Crystal  Space group  Functional  Remark  Result
ZnV2O6  Pbcn  r²SCAN  -  κL along a at 300 K (BTE, r2SCAN) 2.86 W/m-K; b-axis lattice thermal conductivity at 300 K from the Boltzmann transport equation with r2SCAN 2.35 W/m-K; lattice contribution to the c-axis thermal conductivity at 300 K from Boltzmann transport theory at the r2SCAN level 4.37 W/m-K; cutoff MFP giving half of the total lattice thermal conductivity at 300 K by the BTE with the r2SCAN meta-GGA 14.4 nm; isotopically pure average lattice thermal conductivity at 300 K (r2SCAN, BTE) 3.23 W/m-K; Γ_4ph/Γ_total of heat-carrying phonons at 300 K (r2SCAN, BTE) 8.0 %
chalcopyrite AgAlTe2  -  r²SCAN  -  κL along a at 300 K (BTE, r2SCAN) 1.66 W/m-K; b-axis lattice thermal conductivity at 300 K from the Boltzmann transport equation with r2SCAN 1.66 W/m-K; lattice contribution to the c-axis thermal conductivity at 300 K from Boltzmann transport theory at the r2SCAN level 1.58 W/m-K; cutoff MFP giving half of the total lattice thermal conductivity at 300 K by the BTE with the r2SCAN meta-GGA 67.5 nm; isotopically pure average lattice thermal conductivity at 300 K (r2SCAN, BTE) 1.64 W/m-K; Γ_4ph/Γ_total of heat-carrying phonons at 300 K (r2SCAN, BTE) 24.0 %
AgCu2AsTe4  I-42m  r2SCAN+rVV10  without scattering by electrons  κL along a at 300 K (BTE, r2SCAN) 2.77 W/m-K; b-axis lattice thermal conductivity at 300 K from the Boltzmann transport equation with r2SCAN 2.77 W/m-K; lattice contribution to the c-axis thermal conductivity at 300 K from Boltzmann transport theory at the r2SCAN level 1.95 W/m-K; isotopically pure average lattice thermal conductivity at 300 K (r2SCAN, BTE) 2.52 W/m-K; max. principal κL (300 K, BTE, r2SCAN) 2.77 W/m-K
NaGeIO6  P312  r²SCAN  -  κL along a at 300 K (BTE, r2SCAN) 15.82 W/m-K; b-axis lattice thermal conductivity at 300 K from the Boltzmann transport equation with r2SCAN 15.82 W/m-K; lattice contribution to the c-axis thermal conductivity at 300 K from Boltzmann transport theory at the r2SCAN level 1.72 W/m-K; cutoff MFP giving half of the total lattice thermal conductivity at 300 K by the BTE with the r2SCAN meta-GGA 39.2 nm; isotopically pure average lattice thermal conductivity at 300 K (r2SCAN, BTE) 11.25 W/m-K; Γ_4ph/Γ_total of heat-carrying phonons at 300 K (r2SCAN, BTE) 9.6 %
CaSO3  R-3  r²SCAN  -  κL along a at 300 K (BTE, r2SCAN) 1.28 W/m-K; b-axis lattice thermal conductivity at 300 K from the Boltzmann transport equation with r2SCAN 1.28 W/m-K; lattice contribution to the c-axis thermal conductivity at 300 K from Boltzmann transport theory at the r2SCAN level 1.79 W/m-K; cutoff MFP giving half of the total lattice thermal conductivity at 300 K by the BTE with the r2SCAN meta-GGA 9.1 nm; isotopically pure average lattice thermal conductivity at 300 K (r2SCAN, BTE) 1.45 W/m-K; Γ_4ph/Γ_total of heat-carrying phonons at 300 K (r2SCAN, BTE) 27.2 %
SrAs2O6  P63/mcm  r²SCAN  -  κL along a at 300 K (BTE, r2SCAN) 18.85 W/m-K; b-axis lattice thermal conductivity at 300 K from the Boltzmann transport equation with r2SCAN 18.85 W/m-K; lattice contribution to the c-axis thermal conductivity at 300 K from Boltzmann transport theory at the r2SCAN level 8.18 W/m-K; cutoff MFP giving half of the total lattice thermal conductivity at 300 K by the BTE with the r2SCAN meta-GGA 41.0 nm; isotopically pure average lattice thermal conductivity at 300 K (r2SCAN, BTE) 15.35 W/m-K; Γ_4ph/Γ_total of heat-carrying phonons at 300 K (r2SCAN, BTE) 2.6 %
gallium oxide GaO  Imm2  r²SCAN  -  κL along a at 300 K (BTE, r2SCAN) 43.22 W/m-K; b-axis lattice thermal conductivity at 300 K from the Boltzmann transport equation with r2SCAN 22.82 W/m-K; lattice contribution to the c-axis thermal conductivity at 300 K from Boltzmann transport theory at the r2SCAN level 32.14 W/m-K; cutoff MFP giving half of the total lattice thermal conductivity at 300 K by the BTE with the r2SCAN meta-GGA 75.7 nm; isotopically pure average lattice thermal conductivity at 300 K (r2SCAN, BTE) 33.33 W/m-K; Γ_4ph/Γ_total of heat-carrying phonons at 300 K (r2SCAN, BTE) 9.3 %
barium gadolinium sulfide BaGd2S4  Pnma  r²SCAN  without scattering by spins  κL along a at 300 K (BTE, r2SCAN) 2.00 W/m-K; b-axis lattice thermal conductivity at 300 K from the Boltzmann transport equation with r2SCAN 4.44 W/m-K; lattice contribution to the c-axis thermal conductivity at 300 K from Boltzmann transport theory at the r2SCAN level 2.35 W/m-K; isotopically pure average lattice thermal conductivity at 300 K (r2SCAN, BTE) 2.95 W/m-K; max. principal κL (300 K, BTE, r2SCAN) 4.44 W/m-K
Li2CdSiTe4  I-42m  r²SCAN  -  κL along a at 300 K (BTE, r2SCAN) 4.09 W/m-K; b-axis lattice thermal conductivity at 300 K from the Boltzmann transport equation with r2SCAN 4.09 W/m-K; lattice contribution to the c-axis thermal conductivity at 300 K from Boltzmann transport theory at the r2SCAN level 2.45 W/m-K; cutoff MFP giving half of the total lattice thermal conductivity at 300 K by the BTE with the r2SCAN meta-GGA 58.2 nm; isotopically pure average lattice thermal conductivity at 300 K (r2SCAN, BTE) 3.62 W/m-K; Γ_4ph/Γ_total of heat-carrying phonons at 300 K (r2SCAN, BTE) 17.1 %
Ce2OS2  P21/c  r²SCAN  without scattering by spins  κL along a at 300 K (BTE, r2SCAN) 2.70 W/m-K; b-axis lattice thermal conductivity at 300 K from the Boltzmann transport equation with r2SCAN 3.44 W/m-K; lattice contribution to the c-axis thermal conductivity at 300 K from Boltzmann transport theory at the r2SCAN level 3.22 W/m-K; isotopically pure average lattice thermal conductivity at 300 K (r2SCAN, BTE) 3.10 W/m-K; max. principal κL (300 K, BTE, r2SCAN) 3.44 W/m-K
scheelite-type KTcO4  -  r²SCAN  -  κL along a at 300 K (BTE, r2SCAN) 0.91 W/m-K; b-axis lattice thermal conductivity at 300 K from the Boltzmann transport equation with r2SCAN 0.91 W/m-K; lattice contribution to the c-axis thermal conductivity at 300 K from Boltzmann transport theory at the r2SCAN level 0.89 W/m-K; cutoff MFP giving half of the total lattice thermal conductivity at 300 K by the BTE with the r2SCAN meta-GGA 6.3 nm; isotopically pure average lattice thermal conductivity at 300 K (r2SCAN, BTE) 0.90 W/m-K; Γ_4ph/Γ_total of heat-carrying phonons at 300 K (r2SCAN, BTE) 26.6 %
Cu2GaAlS4  I-4  r²SCAN  -  κL along a at 300 K (BTE, r2SCAN) 8.35 W/m-K; b-axis lattice thermal conductivity at 300 K from the Boltzmann transport equation with r2SCAN 8.35 W/m-K; lattice contribution to the c-axis thermal conductivity at 300 K from Boltzmann transport theory at the r2SCAN level 7.97 W/m-K; cutoff MFP giving half of the total lattice thermal conductivity at 300 K by the BTE with the r2SCAN meta-GGA 296.0 nm; isotopically pure average lattice thermal conductivity at 300 K (r2SCAN, BTE) 8.25 W/m-K; Γ_4ph/Γ_total of heat-carrying phonons at 300 K (r2SCAN, BTE) 12.2 %
magnesium palladium fluoride MgPdF6  R-3  r²SCAN  -  κL along a at 300 K (BTE, r2SCAN) 9.02 W/m-K; b-axis lattice thermal conductivity at 300 K from the Boltzmann transport equation with r2SCAN 9.02 W/m-K; lattice contribution to the c-axis thermal conductivity at 300 K from Boltzmann transport theory at the r2SCAN level 12.97 W/m-K; cutoff MFP giving half of the total lattice thermal conductivity at 300 K by the BTE with the r2SCAN meta-GGA 41.1 nm; isotopically pure average lattice thermal conductivity at 300 K (r2SCAN, BTE) 10.41 W/m-K; Γ_4ph/Γ_total of heat-carrying phonons at 300 K (r2SCAN, BTE) 8.9 %
Cu2ZnSiTe2Se2  Fmm2  r2SCAN+rVV10  -  κL along a at 300 K (BTE, r2SCAN) 5.73 W/m-K; b-axis lattice thermal conductivity at 300 K from the Boltzmann transport equation with r2SCAN 6.55 W/m-K; lattice contribution to the c-axis thermal conductivity at 300 K from Boltzmann transport theory at the r2SCAN level 5.38 W/m-K; cutoff MFP giving half of the total lattice thermal conductivity at 300 K by the BTE with the r2SCAN meta-GGA 109.5 nm; isotopically pure average lattice thermal conductivity at 300 K (r2SCAN, BTE) 5.98 W/m-K; Γ_4ph/Γ_total of heat-carrying phonons at 300 K (r2SCAN, BTE) 13.8 %
copper indium gallium oxide Cu2InGaO4  P-3m1  r²SCAN  -  κL along a at 300 K (BTE, r2SCAN) 9.95 W/m-K; b-axis lattice thermal conductivity at 300 K from the Boltzmann transport equation with r2SCAN 9.95 W/m-K; lattice contribution to the c-axis thermal conductivity at 300 K from Boltzmann transport theory at the r2SCAN level 21.44 W/m-K; cutoff MFP giving half of the total lattice thermal conductivity at 300 K by the BTE with the r2SCAN meta-GGA 73.3 nm; isotopically pure average lattice thermal conductivity at 300 K (r2SCAN, BTE) 14.03 W/m-K; Γ_4ph/Γ_total of heat-carrying phonons at 300 K (r2SCAN, BTE) 9.8 %
P2Te3  P21/c  r2SCAN+rVV10  -  κL along a at 300 K (BTE, r2SCAN) 1.40 W/m-K; b-axis lattice thermal conductivity at 300 K from the Boltzmann transport equation with r2SCAN 0.64 W/m-K; lattice contribution to the c-axis thermal conductivity at 300 K from Boltzmann transport theory at the r2SCAN level 2.69 W/m-K; cutoff MFP giving half of the total lattice thermal conductivity at 300 K by the BTE with the r2SCAN meta-GGA 19.1 nm; isotopically pure average lattice thermal conductivity at 300 K (r2SCAN, BTE) 1.59 W/m-K; Γ_4ph/Γ_total of heat-carrying phonons at 300 K (r2SCAN, BTE) 10.2 %